Simulation summary

Gd7O12 (space group R-3, #148), 155Gd Mössbauer parameters
functional: r2SCAN
average Mössbauer isomer shift (IS) referenced to a source in a matrix of SmPd3: 0.40 mm/s

Gd4C2Br3 (space group Pnma, #62), 155Gd Mössbauer parameters
functional: r2SCAN
average Mössbauer isomer shift (IS) referenced to a source in a matrix of SmPd3: 0.42 mm/s

Gd4Si2O7S3 (space group I4_1/amd, #141), 155Gd Mössbauer parameters
functional: r2SCAN
average Mössbauer isomer shift (IS) referenced to a source in a matrix of SmPd3: 0.59 mm/s

π-GdBO3 (space group C2/c, #15), 155Gd Mössbauer parameters
functional: r2SCAN
average Mössbauer isomer shift (IS) referenced to a source in a matrix of SmPd3: 0.57 mm/s

Gd3Ni13B2 (space group P6/mmm), 155Gd Mössbauer spectrum
functional: r2SCAN
average Mössbauer isomer shift (IS) referenced to a source in a matrix of SmPd3: 0.22 mm/s

Pt3Gd5 (space group P6_3/mcm, #193), 155Gd Mössbauer parameters
functional: r2SCAN
average Mössbauer isomer shift (IS) referenced to a source in a matrix of SmPd3: 0.08 mm/s

AlGa2IrGd3Ge2 (space group Amm2, #38), 155Gd Mössbauer parameters
functional: r2SCAN
average Mössbauer isomer shift (IS) referenced to a source in a matrix of SmPd3: 0.43 mm/s

Mg3Gd5 (space group P4/mmm, #123), 155Gd Mössbauer parameters
functional: r2SCAN
average Mössbauer isomer shift (IS) referenced to a source in a matrix of SmPd3: 0.19 mm/s

Gd2BaTe4 (space group Pnma, #62), 155Gd Mössbauer parameters
functional: r2SCAN+rVV10
average Mössbauer isomer shift (IS) referenced to a source in a matrix of SmPd3: 0.52 mm/s

Gd2Cl5 (space group P21/m), 155Gd Mössbauer spectrum
functional: r2SCAN+rVV10
average Mössbauer isomer shift (IS) referenced to a source in a matrix of SmPd3: 0.64 mm/s

GdMo2SbO9 (space group C2/c), 155Gd Mössbauer spectrum
functional: r2SCAN
average Mössbauer isomer shift (IS) referenced to a source in a matrix of SmPd3: 0.59 mm/s

Gd3Cu4Sn4 (space group Immm), 155Gd Mössbauer spectrum
functional: r2SCAN
average Mössbauer isomer shift (IS) referenced to a source in a matrix of SmPd3: 0.56 mm/s

Gd5Si3C (space group P6_3/mcm, #193), 155Gd Mössbauer parameters
functional: r2SCAN
average Mössbauer isomer shift (IS) referenced to a source in a matrix of SmPd3: 0.36 mm/s

NiGd3Si2 (space group Pnma, #62), 155Gd Mössbauer parameters
functional: r2SCAN
average Mössbauer isomer shift (IS) referenced to a source in a matrix of SmPd3: 0.36 mm/s

CoGd2SiI2 (space group P3m1, #156), 155Gd Mössbauer parameters
functional: r2SCAN+rVV10
average Mössbauer isomer shift (IS) referenced to a source in a matrix of SmPd3: 0.47 mm/s

Gd3CI3 (space group P21/m), 155Gd Mössbauer spectrum
functional: r2SCAN+rVV10
average Mössbauer isomer shift (IS) referenced to a source in a matrix of SmPd3: 0.48 mm/s

Y13Gd3O24 (space group C2, #5), 155Gd Mössbauer parameters
functional: r2SCAN
average Mössbauer isomer shift (IS) referenced to a source in a matrix of SmPd3: 0.48 mm/s

Gd2Mo3O12 (space group Pba2), 155Gd Mössbauer spectrum
functional: r2SCAN
average Mössbauer isomer shift (IS) referenced to a source in a matrix of SmPd3: 0.57 mm/s

Gd4B4O11F2 (space group C2/c, #15), 155Gd Mössbauer parameters
functional: r2SCAN
average Mössbauer isomer shift (IS) referenced to a source in a matrix of SmPd3: 0.59 mm/s

Gd2FeSbO7 (space group Imma), 155Gd Mössbauer spectrum
functional: r2SCAN
average Mössbauer isomer shift (IS) referenced to a source in a matrix of SmPd3: 0.57 mm/s

V4Gd3LaO16 (space group C222, #21), 155Gd Mössbauer parameters
functional: r2SCAN
average Mössbauer isomer shift (IS) referenced to a source in a matrix of SmPd3: 0.61 mm/s

YGd5N6 (space group C2/m, #12), 155Gd Mössbauer parameters
functional: r2SCAN
average Mössbauer isomer shift (IS) referenced to a source in a matrix of SmPd3: 0.42 mm/s

Gd7CoI12 (space group P1), 155Gd Mössbauer spectrum
functional: r2SCAN+rVV10
average Mössbauer isomer shift (IS) referenced to a source in a matrix of SmPd3: 0.49 mm/s

Lu5Gd3O12 (space group P1, #1), 155Gd Mössbauer parameters
functional: r2SCAN
average Mössbauer isomer shift (IS) referenced to a source in a matrix of SmPd3: 0.47 mm/s

InGd3S6 (space group Pnnm, #58), 155Gd Mössbauer parameters
functional: r2SCAN
average Mössbauer isomer shift (IS) referenced to a source in a matrix of SmPd3: 0.58 mm/s

Ti8Gd7O26 (space group P1, #1), 155Gd Mössbauer parameters
functional: r2SCAN
average Mössbauer isomer shift (IS) referenced to a source in a matrix of SmPd3: 0.58 mm/s

AuRhGd2 (space group Amm2, #38), 155Gd Mössbauer parameters
functional: r2SCAN
average Mössbauer isomer shift (IS) referenced to a source in a matrix of SmPd3: 0.15 mm/s

Gd2Co12P7 (space group P-6), 155Gd Mössbauer spectrum
functional: r2SCAN
average Mössbauer isomer shift (IS) referenced to a source in a matrix of SmPd3: 0.52 mm/s

Ga3Gd5 (space group P4/ncc, #130), 155Gd Mössbauer parameters
functional: r2SCAN
average Mössbauer isomer shift (IS) referenced to a source in a matrix of SmPd3: 0.29 mm/s

LuGd2SbO7 (space group Imma, #74), 155Gd Mössbauer parameters
functional: r2SCAN
average Mössbauer isomer shift (IS) referenced to a source in a matrix of SmPd3: 0.60 mm/s

ZrGd4O4Se4 (space group C2/m, #12), 155Gd Mössbauer parameters
functional: r2SCAN
average Mössbauer isomer shift (IS) referenced to a source in a matrix of SmPd3: 0.55 mm/s

Gd2Ge2O7 (space group P1, #1), 155Gd Mössbauer parameters
functional: r2SCAN
average Mössbauer isomer shift (IS) referenced to a source in a matrix of SmPd3: 0.57 mm/s